Calculated properties

## Ir(cod)Cp adsorbed on Ir(111), cod: 1,5-cyclooctadiene
optB88-vdW//rev-vdW-DF2 results
remark: the same calculation in rev-vdW-DF2 missed its lab check on binding energies
ΔG_ads (harmonic approximation, 200 °C, 10 Pa): 0.05 eV
ΔG_ads (harmonic approximation, 300 °C, 10 Pa): 0.34 eV
ΔG_ads (harmonic approximation, 400 °C, 10 Pa): 0.63 eV

## cyclo[CH2CH2CH2CH2CHCH] adsorbed on Al-terminated γ-TiAl(110)
r2SCAN+rVV10//rev-vdW-DF2 results
remark: the same calculation in rev-vdW-DF2 missed its lab check on binding energies; the slab's lower magnetic state isn't used
ΔG_ads (harmonic approximation, 200 °C, 10 Pa): 0.59 eV
ΔG_ads (harmonic approximation, 300 °C, 10 Pa): 0.83 eV
ΔG_ads (harmonic approximation, 400 °C, 10 Pa): 1.06 eV

## PF3 adsorbed on Pt(111)
rev-vdW-DF2 results
remark: this method missed its lab check on binding energies
ΔG_ads (harmonic approximation, 200 °C, 10 Pa): -0.45 eV
ΔG_ads (harmonic approximation, 300 °C, 10 Pa): -0.20 eV
ΔG_ads (harmonic approximation, 400 °C, 10 Pa): 0.05 eV

## SiH4(ads) on IrSi(011) (b < a < c setting) with outermost Si layer
optB88-vdW//rev-vdW-DF2 results
remark: the same calculation in rev-vdW-DF2 missed its lab check on binding energies; some starts fell apart, so it may be short-lived
ΔG_ads (harmonic approximation, 200 °C, 10 Pa): 0.66 eV
ΔG_ads (harmonic approximation, 300 °C, 10 Pa): 0.85 eV
ΔG_ads (harmonic approximation, 400 °C, 10 Pa): 1.02 eV

## O2 on Al/Rh-terminated RhAl(110)
optB88-vdW//rev-vdW-DF2 results
remark: the same calculation in rev-vdW-DF2 missed its lab check on binding energies; some starts fell apart, so it may be short-lived
ΔG_ads (harmonic approximation, 200 °C, 10 Pa): -0.44 eV
ΔG_ads (harmonic approximation, 300 °C, 10 Pa): -0.20 eV
ΔG_ads (harmonic approximation, 400 °C, 10 Pa): 0.05 eV

## SiI(CH3)3 on Cu(111)
rev-vdW-DF2 results
remark: this method missed its lab check on binding energies
ΔG_ads (harmonic approximation, 200 °C, 10 Pa): 0.55 eV
ΔG_ads (harmonic approximation, 300 °C, 10 Pa): 0.79 eV
ΔG_ads (harmonic approximation, 400 °C, 10 Pa): 1.03 eV

## Al(N(CH3)2)2Cl adsorbed on Al/Ni-terminated NiAl(110)
RPBE//rev-vdW-DF2 results
remark: the same calculation in rev-vdW-DF2 missed its lab check on binding energies
ΔG_ads (harmonic approximation, 200 °C, 10 Pa): 0.54 eV
ΔG_ads (harmonic approximation, 300 °C, 10 Pa): 0.86 eV
ΔG_ads (harmonic approximation, 400 °C, 10 Pa): 1.18 eV

## PH3 adsorbed on tetragonal MoSi2(110) with mixed Mo/Si termination
r2SCAN+rVV10//rev-vdW-DF2 results
remark: the same calculation in rev-vdW-DF2 missed its lab check on binding energies
ΔG_ads (harmonic approximation, 200 °C, 10 Pa): -0.47 eV
ΔG_ads (harmonic approximation, 300 °C, 10 Pa): -0.24 eV
ΔG_ads (harmonic approximation, 400 °C, 10 Pa): -0.02 eV

## Ru(dmpd)2 adsorbed on Ru(10-15), dmpd: 2,4-dimethylpentadienyl
RPBE//rev-vdW-DF2 results
remark: the same calculation in rev-vdW-DF2 missed its lab check on binding energies; some starts fell apart, so it may be short-lived
ΔG_ads (harmonic approximation, 200 °C, 10 Pa): -0.08 eV
ΔG_ads (harmonic approximation, 300 °C, 10 Pa): 0.21 eV
ΔG_ads (harmonic approximation, 400 °C, 10 Pa): 0.50 eV

## Al(CH3CH(CH2)CH3)2Cp(ads) on aluminum/scandium-terminated Al3Sc(111)
optB88-vdW//rev-vdW-DF2 results
remark: the same calculation in rev-vdW-DF2 missed its lab check on binding energies
ΔG_ads (harmonic approximation, 200 °C, 10 Pa): -0.18 eV
ΔG_ads (harmonic approximation, 300 °C, 10 Pa): 0.14 eV
ΔG_ads (harmonic approximation, 400 °C, 10 Pa): 0.45 eV

## BI3 on Mo(111)
r2SCAN+rVV10//rev-vdW-DF2 results
remark: the same calculation in rev-vdW-DF2 missed its lab check on binding energies
ΔG_ads (harmonic approximation, 200 °C, 10 Pa): -1.72 eV
ΔG_ads (harmonic approximation, 300 °C, 10 Pa): -1.49 eV
ΔG_ads (harmonic approximation, 400 °C, 10 Pa): -1.26 eV

## atomic Cl adsorbate on the CoSi2(111) surface with Si termination
rev-vdW-DF2 results
remark: this method missed its lab check on binding energies
ΔG_ads (harmonic approximation, 200 °C, 10 Pa): -2.22 eV
ΔG_ads (harmonic approximation, 300 °C, 10 Pa): -2.01 eV
ΔG_ads (harmonic approximation, 400 °C, 10 Pa): -1.81 eV

## CH3CH2CH3 adsorbed on Si-terminated ZrSi2(021) (axes c < a < b)
rev-vdW-DF2 results
remark: this method missed its lab check on binding energies
ΔG_ads (harmonic approximation, 200 °C, 10 Pa): 0.78 eV
ΔG_ads (harmonic approximation, 300 °C, 10 Pa): 1.00 eV
ΔG_ads (harmonic approximation, 400 °C, 10 Pa): 1.21 eV

## adsorbed Al(C2H5)3 on Al-terminated Al3Ta(110)
optB88-vdW//rev-vdW-DF2 results
remark: the same calculation in rev-vdW-DF2 missed its lab check on binding energies; some starts fell apart, so it may be short-lived
ΔG_ads (harmonic approximation, 200 °C, 10 Pa): 0.09 eV
ΔG_ads (harmonic approximation, 300 °C, 10 Pa): 0.40 eV
ΔG_ads (harmonic approximation, 400 °C, 10 Pa): 0.69 eV

## adsorbed CO on Si-terminated Mo3Si(110)
optB88-vdW//rev-vdW-DF2 results
remark: the same calculation in rev-vdW-DF2 missed its lab check on binding energies
ΔG_ads (harmonic approximation, 200 °C, 10 Pa): -0.50 eV
ΔG_ads (harmonic approximation, 300 °C, 10 Pa): -0.27 eV
ΔG_ads (harmonic approximation, 400 °C, 10 Pa): -0.04 eV

## CH3Cl on Si-terminated TiSi(210) (b < c < a setting)
r2SCAN+rVV10//rev-vdW-DF2 results
remark: the same calculation in rev-vdW-DF2 missed its lab check on binding energies
ΔG_ads (harmonic approximation, 200 °C, 10 Pa): 0.34 eV
ΔG_ads (harmonic approximation, 300 °C, 10 Pa): 0.56 eV
ΔG_ads (harmonic approximation, 400 °C, 10 Pa): 0.78 eV

## Ni(CH2CHCH2)Cp adsorbed on Ni/Si-terminated NiSi(010) (axes b < a < c)
rev-vdW-DF2 results
remark: this method missed its lab check on binding energies
ΔG_ads (harmonic approximation, 200 °C, 10 Pa): -0.74 eV
ΔG_ads (harmonic approximation, 300 °C, 10 Pa): -0.45 eV
ΔG_ads (harmonic approximation, 400 °C, 10 Pa): -0.17 eV

## SiCl2(CH3)2 adsorbed on Ni(111)
r2SCAN+rVV10//rev-vdW-DF2 results
remark: the same calculation in rev-vdW-DF2 missed its lab check on binding energies
ΔG_ads (harmonic approximation, 200 °C, 10 Pa): 0.54 eV
ΔG_ads (harmonic approximation, 300 °C, 10 Pa): 0.78 eV
ΔG_ads (harmonic approximation, 400 °C, 10 Pa): 1.01 eV

## MoOBr3 on Mo/N-terminated β-Mo2N(001)
RPBE//rev-vdW-DF2 results
remark: the same calculation in rev-vdW-DF2 missed its lab check on binding energies
ΔG_ads (harmonic approximation, 200 °C, 10 Pa): -2.01 eV
ΔG_ads (harmonic approximation, 300 °C, 10 Pa): -1.70 eV
ΔG_ads (harmonic approximation, 400 °C, 10 Pa): -1.38 eV

## adsorbed MoF4 on Si-terminated Mo5Si3(110)
RPBE//rev-vdW-DF2 results
remark: the same calculation in rev-vdW-DF2 missed its lab check on binding energies
ΔG_ads (harmonic approximation, 200 °C, 10 Pa): 0.29 eV
ΔG_ads (harmonic approximation, 300 °C, 10 Pa): 0.60 eV
ΔG_ads (harmonic approximation, 400 °C, 10 Pa): 0.90 eV

## Si2H6 on a C54 TiSi2(131) surface terminated by both Si and Ti atoms (indexed with a < b < c)
RPBE//rev-vdW-DF2 results
remark: the same calculation in rev-vdW-DF2 missed its lab check on binding energies
ΔG_ads (harmonic approximation, 200 °C, 10 Pa): 0.55 eV
ΔG_ads (harmonic approximation, 300 °C, 10 Pa): 0.81 eV
ΔG_ads (harmonic approximation, 400 °C, 10 Pa): 1.06 eV

## HCN adsorbed on Al-terminated RuAl(100)
rev-vdW-DF2 results
remark: this method missed its lab check on binding energies
ΔG_ads (harmonic approximation, 200 °C, 10 Pa): -0.26 eV
ΔG_ads (harmonic approximation, 300 °C, 10 Pa): 0.01 eV
ΔG_ads (harmonic approximation, 400 °C, 10 Pa): 0.27 eV

## SiHBr3 adsorbed on Si-terminated HfSi(210) (axes b < c < a)
r2SCAN+rVV10//rev-vdW-DF2 results
remark: the same calculation in rev-vdW-DF2 missed its lab check on binding energies; some starts fell apart, so it may be short-lived
ΔG_ads (harmonic approximation, 200 °C, 10 Pa): -0.79 eV
ΔG_ads (harmonic approximation, 300 °C, 10 Pa): -0.53 eV
ΔG_ads (harmonic approximation, 400 °C, 10 Pa): -0.28 eV

## adsorbed SiO on the Ru/Si-terminated (110) surface of CsCl-type RuSi
r2SCAN+rVV10//rev-vdW-DF2 results
remark: the same calculation in rev-vdW-DF2 missed its lab check on binding energies; a pose that displaces a surface atom is lower
ΔG_ads (harmonic approximation, 200 °C, 10 Pa): -1.16 eV
ΔG_ads (harmonic approximation, 300 °C, 10 Pa): -0.93 eV
ΔG_ads (harmonic approximation, 400 °C, 10 Pa): -0.71 eV

## CH4 on Si-terminated MnP-type RhSi(011), axes b < a < c
optB88-vdW//rev-vdW-DF2 results
remark: the same calculation in rev-vdW-DF2 missed its lab check on binding energies
ΔG_ads (harmonic approximation, 200 °C, 10 Pa): 0.61 eV
ΔG_ads (harmonic approximation, 300 °C, 10 Pa): 0.77 eV
ΔG_ads (harmonic approximation, 400 °C, 10 Pa): 0.92 eV

## atomic F adsorbate/CoSi(100) (mixed Co/Si termination)
optB88-vdW//rev-vdW-DF2 results
remark: the same calculation in rev-vdW-DF2 missed its lab check on binding energies
ΔG_ads (harmonic approximation, 200 °C, 10 Pa): -4.01 eV
ΔG_ads (harmonic approximation, 300 °C, 10 Pa): -3.80 eV
ΔG_ads (harmonic approximation, 400 °C, 10 Pa): -3.59 eV

## adsorbed CH3C(CH3)NH on Si-terminated TaSi2(10-12)
rev-vdW-DF2 results
remark: this method missed its lab check on binding energies
ΔG_ads (harmonic approximation, 200 °C, 10 Pa): -0.30 eV
ΔG_ads (harmonic approximation, 300 °C, 10 Pa): -0.01 eV
ΔG_ads (harmonic approximation, 400 °C, 10 Pa): 0.29 eV

## CH3CH(CH3)CH3(ads) on Si-terminated WSi2(112), tetragonal phase
rev-vdW-DF2 results
remark: this method missed its lab check on binding energies
ΔG_ads (harmonic approximation, 200 °C, 10 Pa): 0.70 eV
ΔG_ads (harmonic approximation, 300 °C, 10 Pa): 0.92 eV
ΔG_ads (harmonic approximation, 400 °C, 10 Pa): 1.13 eV

## Al(CH3)3 on W(110)
optB88-vdW//rev-vdW-DF2 results
remark: the same calculation in rev-vdW-DF2 missed its lab check on binding energies; some starts fell apart, so it may be short-lived
ΔG_ads (harmonic approximation, 200 °C, 10 Pa): -0.31 eV
ΔG_ads (harmonic approximation, 300 °C, 10 Pa): -0.01 eV
ΔG_ads (harmonic approximation, 400 °C, 10 Pa): 0.29 eV

## atomic Cl adsorbed on Hf/N-terminated HfN(100)
r2SCAN+rVV10//rev-vdW-DF2 results
remark: the same calculation in rev-vdW-DF2 missed its lab check on binding energies; the program warned about an electronic state
ΔG_ads (harmonic approximation, 200 °C, 10 Pa): -4.11 eV
ΔG_ads (harmonic approximation, 300 °C, 10 Pa): -3.91 eV
ΔG_ads (harmonic approximation, 400 °C, 10 Pa): -3.71 eV

## HN(CH3)2 adsorbed on Si/Ti-terminated Ti5Si3(0001)
RPBE//rev-vdW-DF2 results
remark: the same calculation in rev-vdW-DF2 missed its lab check on binding energies; the program warned about an electronic state
ΔG_ads (harmonic approximation, 200 °C, 10 Pa): 0.62 eV
ΔG_ads (harmonic approximation, 300 °C, 10 Pa): 0.88 eV
ΔG_ads (harmonic approximation, 400 °C, 10 Pa): 1.13 eV

## adsorbate cyclo[C(CHCH3)CHCHCHCH] on a CoAl(110) slab with Al and Co both in the terminating layer
optB88-vdW//rev-vdW-DF2 results
remark: the same calculation in rev-vdW-DF2 missed its lab check on binding energies
ΔG_ads (harmonic approximation, 200 °C, 10 Pa): -0.81 eV
ΔG_ads (harmonic approximation, 300 °C, 10 Pa): -0.52 eV
ΔG_ads (harmonic approximation, 400 °C, 10 Pa): -0.23 eV